Computed values

At the LAK level, chromium at the vanadium position in S2ScSi2V (P4mm) (on 1 of 4 sublattice sites) (remark: doubtful: it includes the strain energy of another functional's geometry) shows a substitution energy of 0.72 eV.

According to GGA-PBE, a (11-20) film of TlBiTe2 (about 11 Å thick, with Sb for the outermost Bi) has a VBM depth below vacuum of 4.27 eV.

At the PW91 level, a neutral vacant iodine site in CsCl-type CsI (Pm-3m) (32-site supercell, μ_Cs at the Cs-rich limit) (remark: doubtful: it includes the strain energy of another functional's geometry) shows a formation energy of 0.90 eV.

At the LDA level, the rutile O2V (100) surface (P4_2/mnm) (11.4 Å slab) (remark: doubtful) shows a DOS near EF (about ±0.2 eV) of 0.670 states/eV per atom.

At the r²SCAN level, NiPt3Si4 (Pmc2_1) (remark: doubtful: it includes the strain energy of another functional's geometry) shows a ΔHf of -0.63 eV per atom.

According to GGA-PBE, Co3Ru2Si5 (P4/mmm) has a DOS near EF (about ±0.2 eV) of 0.499 states/eV per atom.

According to PBE+D3(BJ), 1T-SnSe2 (P-3m1) has a unit cell dimension a of 3.842 Å and a lattice parameter c of 6.005 Å. In the lab, it shows a = 3.81, c = 6.14 Å (single crystal).

According to LDA, tellurium at the antimony position in ordered GaSb0.75P0.25 (P-43m) (16.7% Te doping) (remark: doubtful) has a DOS near EF (about ±0.4 eV) of 0.198 states/eV per atom.